{"compound": "zinc orthotitanate (Zn2TiO4)", "space_group": "P4322, no. 95", "system": "Ti on the Zn site (Ti_Zn), Wyckoff site 4a, (x, y, z) = (0, 0.24, 0), atomic chemical potentials minimizing the defect formation energy", "method": "r²SCAN with HSE06 band edges", "remark": "further charges may be stable", "formation energy with Fermi level in mid gap [eV]": -1.91}
{"compound": "Ba4SeS3", "space_group": "Cmmm", "system": "N on S's site, site 2d at 0 0 0.5, in the growth that favours it most", "method": "r²SCAN+rVV10 with HSE06 band edges", "formation energy with Fermi level in mid gap [eV]": 1.53}